Relaxed structures from a DFT study of C on B's site next to a vacancy of B in BN (P63/mmc); at the measured lattice

They can include metastable forms, forms that only their symmetry keeps from distorting, and reference structures, such as a clean host or a free molecule. Many lattices were held, and may come from another functional. Learned potentials proposed many of the starting structures, and made any amorphous part.

A supercell with the defect (82 B, 1 C and 84 N atoms, charge -2), relaxed in r2SCAN:
167
Lattice="-8.764 6.5056 -6.661 -8.764 6.5056 6.661 8.764 6.5056 -6.661" pbc="T T T"
N -1.305 13.856 -11.772
N -2.482 11.52 -11.383
B -6.271 9.395 -8.351
B -3.765 9.403 -8.365
B -1.267 9.406 -8.365
B 1.236 9.405 -8.354
N -5.019 10.124 -8.359
N -2.515 10.124 -8.353
N -0.013 10.127 -8.36
B -5.019 11.569 -8.354
B -2.515 11.572 -8.39
B -0.018 11.574 -8.364
B -1.266 13.735 -8.357
B 3.74 9.4 -8.324
N 2.489 10.126 -8.343
N -6.274 12.289 -8.344
N -3.77 12.294 -8.342
N -1.264 12.295 -8.339
B -6.279 13.738 -8.333
B -3.771 13.738 -8.336
N -5.024 14.461 -8.315
N -2.518 14.462 -8.336
B -5.034 15.911 -8.289
N -6.277 16.63 -8.23
N -8.525 17.936 -5.969
B -7.493 5.731 -5.399
B -8.699 16.634 -5.381
N -7.527 7.206 -5.221
N -9.964 15.916 -5.188
B -6.274 7.926 -5.081
B -8.793 7.96 -5.136
B -9.977 14.49 -5.078
N -6.232 5.055 -5.005
N -3.726 5.058 -4.95
N -1.218 5.06 -4.977
N 1.29 5.064 -4.997
N 3.798 5.075 -5.004
B -4.994 5.775 -4.978
B -2.475 5.78 -4.97
B 0.04 5.782 -4.985
B 2.562 5.782 -4.996
N -4.996 7.223 -5.024
N -2.476 7.226 -4.982
N 0.042 7.229 -4.98
N 2.566 7.236 -4.972
B -3.74 7.943 -4.996
B -1.218 7.948 -4.974
B 1.305 7.95 -4.968
B 3.833 7.961 -4.963
C 6.342 7.965 -5.014
N -8.73 9.417 -5.026
N -6.242 9.385 -5.017
N -3.731 9.39 -4.986
N -1.222 9.393 -4.967
N 1.286 9.396 -4.962
N 3.789 9.407 -4.974
B -9.981 10.121 -5.003
B -7.482 10.127 -5.011
B -4.987 10.106 -4.985
B -2.476 10.113 -4.964
B 0.031 10.118 -4.954
B 2.534 10.123 -4.966
N -9.99 11.568 -4.997
N -7.479 11.572 -4.983
N -4.979 11.556 -4.963
N -2.474 11.558 -4.951
N 0.03 11.562 -4.962
B -8.734 12.296 -5
B -6.227 12.29 -4.961
N -8.73 13.735 -5.021
N -1.22 13.73 -4.951
B -7.48 14.463 -4.97
N -7.471 15.896 -5.004
B -6.228 16.621 -4.987
B 5.141 5.739 -4.883
N 5.11 7.273 -4.944
B -3.725 12.28 -4.948
B -1.221 12.283 -4.946
N -6.223 13.731 -4.937
N -3.722 13.727 -4.94
B -4.973 14.454 -4.934
B -2.471 14.452 -4.943
N -4.969 15.897 -4.933
N -3.771 3.616 -1.663
N 1.239 3.613 -1.672
B -6.275 5.066 -1.697
B -3.768 5.061 -1.679
B -1.264 5.056 -1.672
B 1.239 5.057 -1.682
N -7.525 5.789 -1.7
N -5.02 5.787 -1.687
N -2.517 5.782 -1.682
N -0.013 5.779 -1.682
B -7.524 7.233 -1.7
B -5.016 7.235 -1.682
B -2.513 7.232 -1.674
B -0.014 7.23 -1.673
N -1.265 7.949 -1.671
N -8.776 7.957 -1.694
N -6.271 7.956 -1.687
N -3.767 7.955 -1.666
N 1.237 7.95 -1.668
B -11.285 9.4 -1.672
B -8.776 9.4 -1.686
B -6.267 9.403 -1.67
N -12.535 10.124 -1.657
N -10.029 10.125 -1.679
N -7.524 10.125 -1.677
B -12.538 11.571 -1.676
B -10.029 11.57 -1.681
B -7.522 11.571 -1.669
N -13.782 12.294 -1.677
N -11.28 12.293 -1.685
N -8.777 12.294 -1.677
N -6.274 12.294 -1.656
B -13.786 13.738 -1.689
B -11.281 13.74 -1.696
B -8.778 13.741 -1.684
B -6.274 13.739 -1.658
N -15.033 14.461 -1.686
N -12.529 14.462 -1.699
N -10.028 14.462 -1.693
N -7.527 14.463 -1.677
B -2.517 2.883 -1.639
B -0.013 2.878 -1.626
N -1.266 3.612 -1.646
B -3.756 9.408 -1.612
B 1.216 9.408 -1.562
N -5.02 10.125 -1.642
B -15.055 11.582 -1.569
B -5.013 11.572 -1.625
N -3.771 12.294 -1.591
B -3.768 13.734 -1.602
N -5.025 14.462 -1.643
N -2.521 14.458 -1.599
B -1.252 9.407 -1.547
N -2.517 10.124 -1.539
B -2.498 11.581 -1.464
B -1.269 13.71 -1.474
N -0.017 10.104 -1.444
N -1.278 12.297 -1.332
B 0 11.56 -0.904
N -2.468 7.237 1.634
B -3.727 7.961 1.622
N -3.73 9.384 1.611
B -4.959 10.131 1.645
N -2.486 2.887 1.671
B -3.733 3.622 1.682
N -6.231 5.06 1.69
N -3.722 5.065 1.675
B -7.484 5.783 1.701
B -4.979 5.786 1.675
B -2.47 5.799 1.661
N -7.483 7.228 1.687
N -4.982 7.225 1.652
B -8.733 7.95 1.699
B -6.228 7.956 1.668
N -11.233 9.394 1.711
N -8.731 9.397 1.686
N -6.228 9.4 1.658
B -12.487 10.118 1.719
B -9.981 10.119 1.695
B -7.473 10.122 1.67
B -2.465 10.174 1.671
B -7.524 7.214 5.097
N -8.779 7.951 5.113
N -7.511 5.798 5.209
